Simulation summary

r²SCAN on HSE06 geometries run on alpha-Al2O3, substitutional Cl impurity at the O site complexed with a substitutional Si impurity at the Al site, charge +1, spin 1/2, about C1 symmetry, nucleus: Cl with 3 Al at 2.12 to 2.23 Å and 1 Si at 2.38 Å, part of the defect, 2.38 Å from the atom with the most spin (remark: this charge is never the stable one; the sign means little, as η is near 1) finished: quadrupole coupling eQVzz/h of ³⁵Cl = 13.6 MHz
PBEsol on HSE06 geometries run on baddeleyite (ZrO2), substitutional Cl impurity at the O site complexed with a substitutional N impurity at the O site, charge +1, spin 1/2, on the O site with 3 Zr at a mean 2.09 Å and the O site with 3 Zr at a mean 2.09 Å, about C1 symmetry, nucleus: Cl with 3 Zr at 2.42 to 2.63 Å and 3 O at 2.65 to 2.71 Å, part of the defect, 2.8 Å from the atom with the most spin (remark: this charge is never the stable one) finished: quadrupole coupling eQVzz/h of ³⁵Cl = 9.38 MHz, net spin on the atom (in its Voronoi cell) = 0.002 electrons
DD-PBE0 on HSE06 geometries run on 4H-SiC, substitutional B impurity at the C site complexed with a substitutional Cl impurity at the C site, 4H polytype, charge -1, spin 1/2, on the hexagonal site of C and the quasi-cubic site of C, about C1 symmetry, nucleus: Cl with 3 Si at 2.20 to 2.45 Å, part of the defect, 2.45 Å from the atom with the most spin finished: quadrupole coupling eQVzz/h of ³⁵Cl = 17.1 MHz, net spin on the atom (in its Voronoi cell) = 0.017 electrons